[r2SCAN+rVV10] hexagonal CrF6K2: first-stage gravimetric F2 release capacity = 7.8 %
[r2SCAN+U] CoF4Rb (space group P4/mmm): first-stage gravimetric F2 release capacity = 8.6 %
[DFT (r2SCAN)] F7KNiZn (space group Imma): first-stage gravimetric F2 release capacity = 3.2 %
[DFT (r2SCAN)] Ag3F8 (space group C2/m): first-stage gravimetric F2 release capacity = 2.2 %
[DFT (r2SCAN)] AgF5Mg (space group P21/m): first-stage gravimetric F2 release capacity = 2.9 %
[r2SCAN+rVV10] F8PbZr (space group I-4m2): first-stage gravimetric F2 release capacity = 4.2 %